First-principles data

## N diffusion along the coincidence interface of Ru(0001) with TiN(001), 16:11 coincidence cell, rotation angle 4.3°, TiN strained by 3.1% and -0.2%
DFT (PBEsol) results
remark: the same calculation in r2SCAN missed its lab check; an idealized interface
relative energy of substitutional N, referenced to the most stable N state there: 0.05 eV
energy of N in the interstitial position above its ground-state configuration there: 0.00 eV

## grain boundary diffusion of N along the Σ7 (321)[-111] symmetric tilt boundary in fcc Ir
RPBE results
remark: the same calculation in r2SCAN missed its lab check
relative energy of substitutional N, referenced to the most stable N state there: 0.43 eV
energy of N in the interstitial position above its ground-state configuration there: 0.00 eV